{"formula": "monoclinic ZrO2", "sg": "P21/c", "case": "Al on Zr's site next to Ge on Zr's site, charge 0, spin 1/2, about C1 symmetry, nucleus: Zr with 7 O at 2.03 to 2.29 Å, 2.21 Å from the atom with the most spin", "xc": "r2SCAN on HSE06 geometries", "remark": "a lower, rearranged state exists; the isotropic part is numerically unsure by about 3 MHz; the isotropic part lacks core polarization; in a test radical the isotropic part was over 25% off the all-electron value", "⁹¹Zr isotropic hyperfine coupling constant [MHz]": 4.17}